Computed values

| Formula | Space group | Method | ΔE$_{mix}$ vs. Pnma HfO$_2$ and Pnma ZrO$_2$ [meV atom⁻¹] |
|---|---|---|---|
| HfZrO$_4$ (hafnium zirconate) | Pmn2$_1$, #31 | TM | 1.208 |